Mg9GaSn2 (P4/mmm, tetragonal), point defect Al_Sn, substituted fraction x = 1/8 / LDA / average DOS within approximately ±0.4 eV of the Fermi level: 0.357 states/eV per atom
BaSr2O3 (Immm, orthorhombic) / HSE06 / computed largest energy gap near the Fermi level: 3.909 eV / computed energy separation between the highest filled and lowest empty states: 3.909 eV
WAlO4 (P-3m1, trigonal) / SOGGA11 / E_f: -1.86 eV atom⁻¹
Rb2PbCd2Se4 (C2/m, monoclinic) / PBEsol / computed band gap: 1.19 eV
Hf6Zn5CoN2 (R-3m), far pair / PET-OMAD-S (machine-learned potential) / pair interaction energy (negative = attractive): -0.078 eV
HfZrAg(100) (I4mm, tetragonal), 4.8 Å slab / r2SCAN / average DOS within approximately ±0.2 eV of the Fermi level: 1.160 states/eV per atom
RhPt2Zn (Cmmm), neutral Zn-on-Pt antisite, 32-atom cell / r²SCAN+SOC / average DOS within approximately ±0.4 eV of the Fermi level: 0.701 states/eV per atom
Y5AuTe4 (I4/m, tetragonal) / HSE06 / computed band gap: 0.00 eV
LaScSn6 (P4/mmm, tetragonal), neutral point defect v_La, 32-atom supercell, elemental reference states / HSE06 (remark: doubtful: it includes the strain energy of another functional's geometry) / energy of formation: 2.57 eV
stannite-type Cu2HgSiTe4, point defect S_Te, substituted fraction x = 1/16 / HSE06 / computed largest energy gap near the Fermi level: 0.804 eV / computed energy separation between the highest filled and lowest empty states: 0.804 eV
Ba2Pt5Ga4 (Fmmm, orthorhombic), point defect Zn_Ga, substituted fraction x = 1/12 / HSE06 / substitution energy E_sub: 0.38 eV
BaN3Cl (P21/m, monoclinic) / r2SCAN / computed band gap: 4.53 eV